- hexagonal Mg3Y3Pt2Al (space group P-62m): HISS+SOC density of states within about 0.2 eV of the Fermi level 0.547 states/eV per atom
- tetragonal MnPt8 (space group I4/mmm), substitutional Co on the Pt site (next to 1 Mn and 11 Pt), 1 in 24: r2SCAN+rVV10 density of states within about 0.4 eV of the Fermi level 0.956 states/eV per atom, spin polarisation near the Fermi level 13.86 %, largest spin moment on one atom 4.098 μB